Computed values

* orthorhombic AlInN2(100) [wurtzite (11-20)] covered by tantalum nitride (10-10) [P-62m]: r2SCAN+rVV10 (remark: this method failed a lab check: work of separation) W_sep 2.66 J m⁻²
* Ti2CoPt9 (P4/mmm, No. 123): r2SCAN + spin-orbit coupling Ti orbital moment for magnetization along the a axis -0.001 Bohr magnetons, Co orbital moment for magnetization along the a axis 0.065 Bohr magnetons
* Sr3AlSb3 (Cmce, No. 64): r2SCAN + spin-orbit coupling (remark: The undoped crystal's own electrons and holes change the coefficient by 10 μV/K or more up to 10¹⁹ per cm³ at 900 K, and the second set's often at heavier doping and lower temperature too. Those values hang on the gap, and on giving electrons and holes the same relaxation time. r2SCAN usually makes a gap too narrow. HSE06 gives these bands a gap of 0.83 eV) undoped Seebeck coefficient at 300 K -118 uV/K
* FeNi2Pt (I-4m2, No. 119): r2SCAN + spin-orbit coupling orbital moment μL of Fe for spins parallel to the c axis 0.070 Bohr magnetons, orbital moment μL of Pt for spins parallel to the c axis 0.098 Bohr magnetons, Fe orbital moment for magnetization along the a axis 0.076 Bohr magnetons, Pt orbital moment for magnetization along the a axis 0.097 Bohr magnetons
* Nb3Au2 (I4/mmm, No. 139): r²SCAN Au-site Vzz -9.14 ×10²¹ V/m², electric field gradient asymmetry η at the gold nucleus 0.00, absolute value of eQV_zz/h at the gold nucleus 121 MHz, highest NQR transition frequency for Au 60.4 MHz
* NiPtGe2 (Pmc2_1, No. 26): r²SCAN Pt-site Vzz 7.45 ×10²¹ V/m², electric field gradient asymmetry η at the platinum nucleus 0.72
* Ti2AuAl3 (R-3m, No. 166): r²SCAN Au-site Vzz 7.03 ×10²¹ V/m², electric field gradient asymmetry η at the gold nucleus 0.00
* HfRh2IrB (P4/mmm): r²SCAN absolute value of eQV_zz/h at the boron nucleus 0.270 MHz, highest NQR transition frequency for B 0.135 MHz
* Sr2InTaO6 (C2/m, No. 12), cobalt atom occupying a tantalum lattice site (Co_Ta), in the growth that favours it most: r2SCAN with HSE06 band edges formation energy with the Fermi level at midgap 0.37 eV
* BaIr2Ga2 (Fddd, No. 70), iridium-193 Mössbauer spectra: r²SCAN quadrupole splitting (QS) at the Ir site 4.80 mm/s, Ir-site Vzz 31.1 ×10²¹ V/m², electric field gradient asymmetry η at the iridium nucleus 0.06
* gamma-Ba4Ta2O9 (P6_3/m, No. 176), tungsten atom occupying a tantalum lattice site (W_Ta), in the growth that favours it most: r2SCAN with HSE06 band edges (remark: further charges may be stable) defect formation energy of the +1 charge state for EF at the valence band edge -3.22 eV, defect formation energy of the 0 charge state for EF at the valence band edge 0.97 eV, defect formation energy of the -1 charge state for EF at the valence band edge 5.61 eV
* CrMn6Co5 (Cmmm, No. 65): r2SCAN + spin-orbit coupling orbital moment μL of Cr for spins parallel to the c axis -0.008 Bohr magnetons, Cr orbital moment for magnetization along the a axis -0.008 Bohr magnetons
* Zr2FePtBi2 (I-42d, No. 122): r²SCAN dimensionless Fröhlich hole–phonon coupling constant 0.486, stabilisation energy of the hole polaron 14 meV, m_pol (holes) 1.7 mₑ
* Ca8Bi3Sb3 (C2, No. 5): r2SCAN+rVV10 per-axis rms displacement of Ca atoms from equilibrium at 298 K 0.119 Å, per-axis rms displacement of Bi atoms from equilibrium at 298 K 0.115 Å, per-axis rms displacement of Sb atoms from equilibrium at 298 K 0.109 Å
* YFeCoGe2 (I-4m2, No. 119): r²SCAN D(EF) 0.31 per eV per atom, γ_band 3.60 mJ/(mol K²)
* Y3Al3Cr2O12 (Ia-3d, No. 230), at 600 K: r2SCAN+U median mean free path of heat carriers 47 nm, median speed of heat-carrying phonons 4.3 km s⁻¹, median τph (heat carriers) 11 ps